Calculated properties

1. GeSc(001) surface in Pnma, 10.8 Å thick film: DFT (r2SCAN) WF 3.77 eV
2. V3C2 in R-3c, (0001) surface, 9.1 Å film: DFT (r2SCAN) WF 5.17 eV